Relaxed structures from a DFT study of C on Si's site near the interface of SiO2 on 4H-SiC(1-100)

They can include metastable forms and reference structures, such as a clean host or a free molecule. Learned potentials proposed many of the starting structures, and made any amorphous part.

A periodic cell (C81H4O69Si111, charge -2), relaxed in r2SCAN:
265
Lattice="12.3112 0 0 0 10.0772 0 -0.1149 0.7693 25.09" pbc="T T T"
Si 7.63 5.167 0.213
Si 4.517 5.282 0.228
C 7.767 7.071 0.217
C 4.607 7.194 0.176
H 3.044 10.028 0.18
C 1.494 7.186 0.26
Si 10.777 5.147 0.411
Si 1.48 5.296 0.368
C 10.754 7.038 0.396
C 9.16 4.543 1.143
C 6.078 4.577 1.067
Si 6.167 7.773 1.075
Si 0.002 2.655 1.195
Si 6.097 2.691 1.15
Si 9.194 2.698 1.239
Si 3.017 2.785 1.163
C 0.012 4.544 1.247
C 3.02 4.68 1.244
Si 3.056 7.767 1.17
Si 9.222 7.759 1.216
Si 12.289 7.764 1.222
C 3.048 9.634 1.205
C 12.239 9.642 1.204
C 6.174 9.656 1.169
C 9.198 9.655 1.187
Si 4.593 0.206 2.037
C 4.557 2.104 2.01
Si 1.507 0.213 2.059
Si 7.67 0.192 2.102
Si 10.732 0.189 2.113
C 1.533 2.091 2.052
C 7.638 2.088 2.072
C 10.745 2.083 2.078
Si 6.106 5.219 2.898
Si 9.192 5.215 2.94
C 3.054 7.145 2.939
C 6.154 7.116 2.862
Si 3.007 5.259 3.043
C 9.211 7.109 2.957
C 12.292 7.109 2.965
Si 0.017 5.211 3.053
Si 4.566 2.707 3.811
Si 7.654 2.708 3.84
Si 10.751 2.701 3.848
C 4.584 4.6 3.815
C 7.647 4.595 3.807
C 10.734 4.59 3.829
Si 7.667 7.736 3.821
Si 4.597 7.753 3.798
C 4.602 9.637 3.807
C 1.503 9.654 3.806
Si 1.514 2.712 3.895
Si 10.759 7.732 3.852
Si 1.516 7.753 3.894
C 7.671 9.625 3.851
C 10.734 9.616 3.857
C 1.515 4.578 4.029
Si 3.046 0.177 4.705
Si 6.122 0.189 4.712
Si 9.21 0.184 4.739
Si 12.287 0.175 4.729
C 3.066 2.049 4.689
C 12.264 2.049 4.701
C 6.115 2.083 4.691
C 9.201 2.081 4.718
C 1.511 4.418 5.619
Si 4.508 5.237 5.584
Si 7.66 5.229 5.589
Si 10.82 5.232 5.599
C 4.592 7.132 5.574
C 7.669 7.12 5.595
C 10.755 7.122 5.614
C 1.512 7.276 5.612
Si 0.031 2.714 6.446
Si 2.968 2.718 6.432
C 0.11 4.574 6.409
C 2.903 4.58 6.409
Si 6.105 2.712 6.459
Si 9.225 2.713 6.492
C 6.088 4.6 6.456
C 9.237 4.601 6.475
Si 0.021 7.745 6.471
Si 3.009 7.748 6.453
Si 6.121 7.747 6.465
Si 9.221 7.745 6.483
C 3.066 9.65 6.492
C 6.132 9.636 6.482
C 9.212 9.635 6.506
C 12.261 9.647 6.51
C 4.575 2.088 7.314
C 7.662 2.09 7.344
Si 4.585 10.283 7.346
C 1.493 2.044 7.384
C 10.757 2.097 7.387
Si 1.505 10.252 7.368
Si 7.67 10.271 7.361
Si 10.754 10.287 7.387
Si -0.002 5.234 8.198
Si 3.004 5.233 8.199
Si 6.107 5.229 8.213
Si 9.221 5.232 8.243
C 6.141 7.122 8.241
C -0.032 7.125 8.282
C 3.054 7.125 8.264
C 9.211 7.126 8.266
Si 4.581 2.712 9.048
Si 1.485 2.694 9.112
Si 7.661 2.714 9.105
C 1.488 4.587 9.14
C 4.581 4.601 9.124
C 7.653 4.603 9.079
Si 1.512 7.743 9.138
Si 4.607 7.735 9.121
Si 7.674 7.753 9.136
C 4.595 9.62 9.12
C 7.678 9.64 9.142
Si 10.757 2.72 9.155
C 10.751 4.611 9.168
Si 10.743 7.75 9.162
C 1.499 9.624 9.162
C 10.754 9.641 9.175
C 3.052 2.049 9.911
C 6.103 2.079 9.948
C 9.196 2.087 10.011
Si 3.057 10.229 9.994
Si 6.123 10.27 9.98
Si 9.218 10.28 10.033
C -0.018 2.101 10.107
Si -0.024 10.274 10.071
Si 7.646 5.239 10.817
Si 1.481 5.238 10.892
Si 4.631 5.224 10.938
C 1.516 7.127 10.933
C 4.66 7.117 10.922
C 7.679 7.138 10.932
Si 10.728 5.26 10.977
C 10.711 7.153 10.987
Si 3.033 2.701 11.596
Si 6.063 2.681 11.69
C 3.03 4.589 11.734
C 9.123 4.566 11.745
Si 9.208 2.691 11.773
C 6.2 4.555 11.833
Si 3.107 7.698 11.764
Si -0.031 7.764 11.8
Si 6.169 7.804 11.816
C 3.073 9.57 11.793
C 6.136 9.68 11.758
C 9.218 9.698 11.835
Si -0.02 2.756 11.91
C -0.049 4.651 11.918
Si 9.177 7.818 11.862
C -0.023 9.627 11.884
C 1.608 2.052 12.641
C 4.515 2.094 12.586
C 7.6 2.125 12.618
Si 4.59 10.28 12.642
C 10.729 2.093 12.711
Si 1.566 10.225 12.675
Si 7.646 10.336 12.66
Si 10.758 10.297 12.78
O 8.698 4.957 13.125
O 3.28 6.93 13.23
O 12.232 7.108 13.313
Si 2.986 5.337 13.431
Si 7.151 4.459 13.485
O 6.38 7.505 13.458
O 8.975 7.572 13.508
Si 0.079 5.508 13.595
H 10.656 2.486 13.734
O 2.117 2.52 13.95
O 7.309 2.851 13.874
Si 3.76 2.778 14.108
H 4.626 9.83 14.051
O 1.56 5.249 14.186
O 1.718 9.728 14.221
O 7.608 9.733 14.186
O 3.995 4.406 14.325
Si 7.654 8.103 14.321
O 10.818 9.842 14.369
O 6.646 5.132 14.839
O 11.392 5.097 14.808
O 4.188 2.084 15.485
O 2.793 7.746 15.744
Si 1.76 9.006 15.655
O 7.651 7.827 15.925
Si 11.188 9.42 15.887
O 0.237 8.527 15.968
Si 11.348 4.692 16.367
Si 6.117 5.165 16.355
O 11.031 3.105 16.465
O 5.085 6.416 16.455
O 9.96 8.684 16.614
O 11.522 0.621 16.809
Si 3.993 7.532 16.824
O 2.284 10.101 16.751
Si 4.2 2.846 16.907
O 5.493 3.79 16.945
O 2.965 3.872 17.111
O 0.459 4.937 17.15
O 10.139 5.46 17.103
O 4.632 9.032 17.088
O 7.434 5.265 17.243
Si 8.503 8.357 17.234
Si 11.707 2.04 17.478
O 0.947 2.43 17.726
Si 3.594 10.155 17.714
O 4.181 1.579 17.928
Si 1.541 3.936 17.853
Si 8.8 5.536 18.009
O 7.778 9.641 17.971
O 3.264 7.11 18.217
O 8.667 7.145 18.339
O 11.041 2.151 18.939
O 8.883 4.367 19.152
O 3.2 9.6 19.189
O 1.818 4.341 19.391
Si 8.022 10.203 19.511
Si 3.347 8.02 19.561
O 9.597 9.797 19.632
O 7.892 1.79 19.789
O 4.832 7.778 20.141
Si 8.558 3.257 20.327
O 11.71 8.175 20.347
Si 11.286 2.171 20.544
O 2.095 7.613 20.47
O 7.016 9.319 20.483
Si 10.68 9.379 20.76
Si 1.213 4.355 20.895
O 0.204 3.096 21.021
O 11.54 0.652 21.052
O 9.908 2.803 21.103
O 0.391 5.753 21.061
Si 0.622 7.36 21.086
Si 6.112 8.068 21.088
O 6.942 6.678 21.247
O 7.78 4.186 21.44
O 2.432 4.17 21.971
O 9.685 8.964 21.95
Si 7.807 5.652 22.184
O 9.252 6.422 22.352
O 5.474 8.333 22.536
O 0.628 7.916 22.583
Si 9.387 7.885 23.09
O 2.936 8.967 23.128
Si 2.727 4.524 23.536
Si 4.471 8.923 23.645
O 7.317 5.471 23.725
Si 1.407 8.798 23.682
O 0.766 10.311 23.695
O 4.979 10.487 23.74
O 4.074 5.439 23.793
O 7.652 0.897 23.864
O 10.498 0.877 23.895
O 1.44 5.432 23.942
O 8 8.231 23.902
H 10.748 5.495 24.089
O 10.662 8.117 24.06
Si 11.985 1.047 24.592
Si 6.177 1.115 24.573
Si 9.075 1.207 24.618
O 2.854 3.271 24.588
O -0.097 2.668 24.783
O 5.965 2.725 24.751
O 9.077 2.831 24.82

A periodic cell (C81H4O69Si111, charge -1, net moment 1 μB), relaxed in r2SCAN:
265
Lattice="12.3112 0 0 0 10.0772 0 -0.1149 0.7693 25.09" pbc="T T T"
Si 7.628 5.168 0.203
Si 4.518 5.285 0.222
C 7.766 7.072 0.215
C 4.607 7.195 0.175
H 3.043 10.025 0.179
C 1.494 7.186 0.257
Si 10.775 5.148 0.404
Si 1.48 5.297 0.361
C 10.753 7.038 0.393
Si 6.098 2.693 1.147
C 9.16 4.543 1.141
C 6.077 4.578 1.066
Si 6.167 7.774 1.07
Si -0.006 2.657 1.185
Si 9.191 2.699 1.235
Si 3.025 2.788 1.152
C 0.013 4.544 1.247
C 3.019 4.68 1.245
Si 3.056 7.765 1.161
Si 9.22 7.76 1.212
Si 12.29 7.762 1.214
C 3.047 9.634 1.205
C 12.24 9.642 1.203
C 6.173 9.657 1.167
C 9.198 9.655 1.185
Si 4.594 0.205 2.032
C 1.533 2.094 2.045
C 4.556 2.103 2.012
Si 1.505 0.205 2.054
Si 7.67 0.192 2.098
Si 10.73 0.188 2.107
C 7.638 2.088 2.071
C 10.746 2.083 2.079
Si 6.109 5.22 2.891
Si 9.188 5.216 2.932
C 3.052 7.143 2.938
C 6.152 7.118 2.862
Si 0.005 5.211 3.043
Si 3.017 5.259 3.035
C 9.212 7.111 2.957
C 12.294 7.107 2.965
Si 1.514 2.694 3.848
Si 4.569 2.709 3.808
Si 7.654 2.708 3.835
Si 10.748 2.703 3.844
C 4.587 4.599 3.813
C 7.647 4.595 3.806
C 10.73 4.59 3.826
Si 7.667 7.737 3.819
Si 10.758 7.732 3.849
Si 4.598 7.753 3.795
C 4.6 9.64 3.807
C 1.503 9.654 3.809
Si 1.516 7.754 3.883
C 7.671 9.626 3.85
C 10.737 9.62 3.857
C 1.512 4.581 4.051
Si 3.046 0.177 4.704
Si 6.124 0.188 4.71
Si 9.208 0.183 4.737
Si 12.287 0.177 4.727
C 3.053 2.062 4.698
C 6.114 2.082 4.692
C 9.202 2.081 4.718
C 12.277 2.063 4.709
C 1.507 4.741 5.619
Si 4.517 5.236 5.575
Si 7.66 5.232 5.586
Si 10.81 5.232 5.589
C 4.59 7.128 5.575
C 7.669 7.121 5.594
C 10.757 7.119 5.614
C 1.512 7.255 5.612
C 0.132 4.577 6.395
C 2.877 4.578 6.396
Si -0.014 2.693 6.471
Si 3.02 2.692 6.46
Si 6.116 2.713 6.456
Si 9.216 2.714 6.489
C 6.087 4.599 6.457
C 9.238 4.601 6.475
Si 0.013 7.746 6.477
Si 3.017 7.748 6.458
Si 6.123 7.745 6.468
Si 9.218 7.743 6.486
C 3.063 9.65 6.489
C 6.131 9.635 6.481
C 9.213 9.634 6.505
C 12.265 9.647 6.507
C 4.587 2.088 7.322
C 7.663 2.088 7.346
Si 4.587 10.272 7.35
C 1.495 2.059 7.365
C 10.75 2.098 7.392
Si 1.506 10.254 7.368
Si 7.67 10.268 7.364
Si 10.753 10.277 7.391
Si -0.001 5.234 8.213
Si 3.002 5.231 8.214
Si 6.109 5.23 8.217
Si 9.218 5.233 8.247
C 6.141 7.121 8.241
C -0.033 7.123 8.279
C 3.054 7.122 8.261
C 9.211 7.125 8.266
Si 1.486 2.696 9.117
Si 4.585 2.713 9.064
Si 7.662 2.714 9.11
C 1.488 4.586 9.145
C 4.58 4.6 9.123
C 7.653 4.602 9.079
Si 1.512 7.743 9.141
Si 4.61 7.733 9.126
Si 7.674 7.753 9.142
C 4.595 9.619 9.12
C 7.679 9.639 9.142
Si 10.756 2.721 9.169
C 10.752 4.611 9.166
Si 10.74 7.749 9.168
C 1.5 9.628 9.157
C 10.755 9.641 9.174
C 3.051 2.049 9.91
C 6.105 2.077 9.95
C 9.197 2.086 10.012
Si 3.058 10.228 10
Si 6.124 10.268 9.986
Si 9.218 10.278 10.038
C -0.017 2.1 10.106
Si -0.024 10.272 10.077
Si 7.645 5.239 10.822
Si 1.481 5.239 10.903
Si 4.632 5.225 10.947
C 1.516 7.128 10.931
C 4.66 7.117 10.921
C 7.679 7.137 10.932
Si 10.729 5.262 10.985
C 10.712 7.153 10.987
Si 3.033 2.701 11.602
Si 6.064 2.681 11.698
C 3.031 4.589 11.736
C 9.123 4.565 11.745
Si 9.208 2.69 11.779
C 6.2 4.555 11.833
Si 3.107 7.699 11.767
Si -0.031 7.765 11.803
Si 6.17 7.804 11.821
C 3.073 9.57 11.793
C 6.136 9.68 11.758
C 9.219 9.697 11.835
Si -0.018 2.756 11.917
C -0.049 4.651 11.92
Si 9.175 7.818 11.867
C -0.022 9.628 11.883
C 1.609 2.051 12.644
C 4.514 2.094 12.586
C 7.601 2.124 12.62
Si 4.59 10.279 12.646
C 10.73 2.092 12.712
Si 1.566 10.223 12.682
Si 7.646 10.335 12.665
Si 10.759 10.295 12.786
O 8.698 4.957 13.121
O 3.281 6.929 13.228
O 12.233 7.107 13.312
Si 2.988 5.337 13.438
Si 7.152 4.461 13.493
O 6.38 7.502 13.457
O 8.973 7.57 13.508
Si 0.078 5.508 13.603
H 10.659 2.486 13.735
O 2.119 2.522 13.948
O 7.309 2.851 13.872
Si 3.763 2.777 14.115
H 4.626 9.827 14.054
O 1.56 5.248 14.185
O 1.721 9.721 14.221
O 7.607 9.73 14.187
O 3.999 4.405 14.323
Si 7.653 8.099 14.328
O 10.819 9.837 14.368
O 6.647 5.134 14.841
O 11.388 5.094 14.807
O 4.192 2.08 15.486
O 2.792 7.74 15.745
Si 1.76 9 15.66
O 7.649 7.823 15.927
Si 11.187 9.416 15.891
O 0.235 8.522 15.964
Si 11.346 4.689 16.37
Si 6.117 5.163 16.362
O 11.03 3.102 16.462
O 5.083 6.412 16.455
O 9.956 8.681 16.61
O 11.523 0.619 16.805
Si 3.992 7.527 16.828
O 2.283 10.098 16.751
Si 4.203 2.842 16.911
O 5.496 3.785 16.944
O 2.966 3.867 17.106
O 0.461 4.935 17.143
O 10.139 5.459 17.104
O 4.63 9.028 17.088
O 7.436 5.264 17.245
Si 8.502 8.355 17.238
Si 11.707 2.037 17.476
O 0.947 2.428 17.723
Si 3.594 10.151 17.717
Si 1.542 3.933 17.848
O 4.182 1.574 17.93
Si 8.801 5.534 18.012
O 7.775 9.64 17.97
O 3.264 7.105 18.22
O 8.668 7.144 18.342
O 11.041 2.147 18.938
O 8.885 4.367 19.156
O 3.198 9.596 19.19
O 1.817 4.339 19.387
Si 8.02 10.204 19.508
Si 3.344 8.016 19.562
O 9.595 9.794 19.629
O 7.892 1.789 19.788
O 4.827 7.774 20.148
Si 8.56 3.253 20.326
O 11.706 8.169 20.348
Si 11.286 2.167 20.541
O 2.093 7.609 20.474
O 7.015 9.318 20.482
Si 10.678 9.377 20.755
Si 1.21 4.35 20.887
O 0.205 3.089 21.021
O 11.54 0.648 21.053
O 9.909 2.798 21.104
O 0.39 5.747 21.063
Si 0.619 7.354 21.081
Si 6.114 8.067 21.083
O 6.946 6.679 21.247
O 7.783 4.182 21.444
O 2.431 4.165 21.968
O 9.684 8.967 21.951
Si 7.807 5.649 22.179
O 9.252 6.418 22.364
O 5.483 8.332 22.539
O 0.624 7.907 22.583
Si 9.386 7.887 23.086
O 2.936 8.963 23.127
Si 2.726 4.52 23.526
Si 4.472 8.922 23.636
O 7.312 5.47 23.723
Si 1.407 8.794 23.67
O 0.77 10.309 23.696
O 4.973 10.488 23.743
O 4.07 5.436 23.795
O 7.65 0.9 23.864
O 10.498 0.876 23.895
O 1.438 5.424 23.944
O 8.003 8.238 23.907
H 10.756 5.489 24.087
O 10.661 8.119 24.061
Si 11.986 1.044 24.583
Si 6.174 1.116 24.567
Si 9.074 1.208 24.612
O 2.855 3.269 24.588
O -0.093 2.666 24.783
O 5.96 2.727 24.753
O 9.08 2.831 24.819

A periodic cell (C81H4O69Si111, charge -1, net moment 1 μB), relaxed in r2SCAN:
265
Lattice="12.3112 0 0 0 10.0772 0 -0.1149 0.7693 25.09" pbc="T T T"
Si 7.635 5.148 0.198
Si 4.542 5.248 0.155
C 7.768 7.053 0.211
C 1.497 7.151 0.239
C 4.616 7.167 0.152
H 3.03 9.997 0.184
Si 10.747 5.116 0.331
Si 1.489 5.254 0.297
C 10.748 7.009 0.374
Si -0.002 2.622 1.146
Si 6.101 2.676 1.142
Si 3.027 2.754 1.108
C 9.16 4.522 1.134
C 12.293 4.503 1.122
C 3.06 4.649 1.143
C 6.086 4.559 1.052
Si 3.061 7.725 1.142
Si 6.167 7.753 1.059
Si 9.196 2.679 1.231
Si 9.224 7.739 1.203
Si 12.29 7.724 1.195
C 3.051 9.59 1.205
C 6.173 9.637 1.164
C 9.198 9.635 1.185
C 12.236 9.601 1.195
Si 4.593 0.185 2.026
C 1.536 2.025 2.009
C 4.555 2.083 2
Si 1.504 0.142 2.054
Si 7.67 0.176 2.094
Si 10.734 0.168 2.1
C 7.64 2.072 2.071
C 10.753 2.061 2.07
Si 0.017 5.15 2.936
Si 3.014 5.198 2.935
Si 6.106 5.204 2.881
Si 9.199 5.197 2.924
C 3.062 7.096 2.921
C 6.152 7.105 2.859
C 12.288 7.061 2.946
C 9.215 7.096 2.955
C 1.521 4.538 3.704
Si 1.521 2.736 3.783
Si 4.562 2.702 3.797
Si 7.657 2.7 3.83
Si 10.762 2.695 3.834
C 4.579 4.587 3.799
C 7.65 4.588 3.805
C 10.749 4.578 3.81
Si 4.595 7.737 3.782
Si 7.669 7.728 3.812
Si 10.765 7.718 3.836
C 4.596 9.629 3.807
Si 1.519 7.62 3.87
C 1.504 9.559 3.85
C 7.673 9.617 3.851
C 10.744 9.609 3.857
Si -0.015 0.171 4.723
Si 3.039 0.17 4.699
Si 6.123 0.185 4.705
Si 9.213 0.18 4.731
C -0.01 2.071 4.703
C 3.035 2.07 4.692
C 6.112 2.077 4.688
C 9.209 2.076 4.715
Si 4.51 5.241 5.566
Si 7.661 5.231 5.584
Si 10.823 5.238 5.58
C 4.59 7.132 5.578
C 7.67 7.125 5.596
C 10.759 7.124 5.616
C 1.513 6.927 5.724
C 1.506 5.38 6.064
Si 6.111 2.719 6.449
Si 2.992 2.762 6.441
Si 9.225 2.721 6.482
Si 0.018 2.764 6.453
C 6.083 4.606 6.46
C 9.247 4.609 6.477
C 0.137 4.695 6.483
C 2.875 4.695 6.481
Si -0.02 7.723 6.53
Si 3.051 7.721 6.509
Si 6.127 7.752 6.472
Si 9.217 7.75 6.489
C -0.018 9.619 6.502
C 3.036 9.618 6.483
C 6.126 9.645 6.484
C 9.22 9.644 6.508
C 4.559 2.119 7.313
C 7.665 2.099 7.346
Si 4.573 10.281 7.345
C 1.498 2.087 7.367
C 10.781 2.13 7.382
Si 1.508 10.271 7.375
Si 7.672 10.28 7.365
Si 10.768 10.287 7.387
Si 6.111 5.239 8.227
C 6.141 7.132 8.249
Si 3.028 5.249 8.292
Si 9.221 5.242 8.256
Si -0.023 5.251 8.293
C 3.066 7.137 8.306
C 9.214 7.136 8.273
C 12.27 7.138 8.325
Si 1.487 2.715 9.132
Si 4.584 2.727 9.072
Si 7.663 2.726 9.111
C 7.656 4.613 9.088
Si 7.676 7.763 9.148
C 4.596 9.64 9.123
C 7.68 9.65 9.144
Si 10.76 2.736 9.178
C 1.489 4.602 9.186
C 4.601 4.612 9.17
C 10.734 4.623 9.215
Si 1.514 7.764 9.17
Si 4.623 7.753 9.151
Si 10.729 7.769 9.193
C 1.502 9.649 9.167
C 10.757 9.661 9.177
C 3.053 2.065 9.921
C 6.107 2.09 9.953
C 9.198 2.099 10.015
Si 3.061 10.247 10.012
Si 6.128 10.284 9.99
Si 9.216 10.293 10.042
C -0.016 2.115 10.117
Si -0.024 10.291 10.087
Si 7.649 5.251 10.836
Si 1.484 5.251 10.936
C 4.666 7.132 10.941
C 7.681 7.15 10.94
Si 4.646 5.237 10.98
Si 10.72 5.275 11.019
C 1.519 7.143 10.954
C 10.71 7.169 11.006
Si 3.036 2.718 11.614
Si 6.067 2.694 11.704
Si 9.21 2.703 11.787
C 3.037 4.605 11.761
C 9.122 4.58 11.773
Si 3.112 7.714 11.787
Si -0.031 7.781 11.822
Si 6.174 7.818 11.833
C 3.075 9.586 11.802
C 6.139 9.693 11.763
C 9.219 9.711 11.839
Si -0.017 2.772 11.931
C 6.208 4.566 11.856
C -0.048 4.667 11.943
Si 9.174 7.833 11.878
C -0.021 9.644 11.891
C 4.518 2.107 12.593
C 7.603 2.133 12.627
C 1.612 2.066 12.655
C 10.731 2.104 12.72
Si 1.568 10.239 12.691
Si 4.594 10.294 12.654
Si 7.648 10.346 12.672
Si 10.758 10.308 12.792
O 8.698 4.962 13.148
O 3.286 6.943 13.246
O 12.235 7.123 13.329
Si 7.154 4.463 13.515
Si 2.992 5.351 13.462
O 6.381 7.513 13.467
O 8.972 7.581 13.516
Si 0.079 5.523 13.623
H 10.655 2.497 13.743
O 7.311 2.851 13.883
O 2.125 2.535 13.959
Si 3.77 2.788 14.125
H 4.631 9.84 14.06
O 1.562 5.265 14.207
O 1.718 9.733 14.226
O 7.609 9.74 14.192
O 4.004 4.416 14.342
Si 7.653 8.11 14.338
O 10.815 9.839 14.368
O 11.379 5.104 14.812
O 6.646 5.134 14.863
O 4.209 2.083 15.489
O 2.79 7.753 15.744
Si 1.756 9.01 15.665
O 7.645 7.826 15.934
Si 11.182 9.416 15.891
O 0.232 8.527 15.965
Si 11.331 4.693 16.373
Si 6.109 5.172 16.381
O 11.013 3.106 16.46
O 5.077 6.424 16.458
O 9.954 8.675 16.607
O 11.509 0.623 16.8
Si 3.987 7.539 16.831
O 2.276 10.107 16.755
Si 4.197 2.847 16.915
O 5.484 3.797 16.964
O 2.951 3.866 17.077
O 0.447 4.939 17.14
O 10.124 5.465 17.101
O 4.623 9.04 17.095
Si 8.502 8.356 17.243
O 7.421 5.276 17.271
Si 11.694 2.041 17.471
O 0.934 2.429 17.706
Si 3.584 10.16 17.725
Si 1.533 3.932 17.831
O 4.168 1.584 17.937
Si 8.796 5.539 18.024
O 7.774 9.645 17.965
O 3.251 7.113 18.216
O 8.669 7.15 18.352
O 11.032 2.146 18.933
O 8.892 4.364 19.157
O 3.184 9.602 19.195
O 1.822 4.333 19.364
Si 8.023 10.2 19.506
Si 3.334 8.021 19.561
O 9.597 9.787 19.619
O 7.896 1.784 19.787
O 4.82 7.781 20.138
Si 8.564 3.247 20.326
O 11.697 8.153 20.346
Si 11.288 2.16 20.536
O 2.085 7.607 20.469
O 7.018 9.309 20.473
Si 10.676 9.37 20.748
Si 1.222 4.334 20.868
O 0.213 3.076 21.004
O 0.396 5.728 21.046
O 11.543 10.716 21.041
O 9.913 2.792 21.104
Si 0.612 7.336 21.074
Si 6.11 8.061 21.071
O 6.923 6.662 21.23
O 7.781 4.175 21.437
O 2.461 4.132 21.92
O 9.677 8.978 21.946
Si 7.801 5.646 22.162
O 9.238 6.434 22.315
O 5.489 8.333 22.528
O 0.618 7.881 22.577
Si 9.38 7.885 23.07
O 2.937 8.941 23.113
Si 2.771 4.492 23.476
Si 4.473 8.911 23.626
O 4.131 5.395 23.718
O 7.328 5.463 23.712
Si 1.409 8.765 23.659
O 0.767 10.276 23.683
O 4.966 10.478 23.742
O 10.491 0.841 23.891
O 7.648 0.878 23.861
O 1.484 5.413 23.868
O 8.001 8.222 23.903
H 10.62 5.498 24.001
O 10.658 8.115 24.045
O 2.873 3.235 24.539
Si 11.983 1.004 24.572
Si 6.173 1.099 24.563
Si 9.072 1.185 24.609
O 5.968 2.709 24.748
O -0.099 2.622 24.752
O 9.081 2.808 24.816
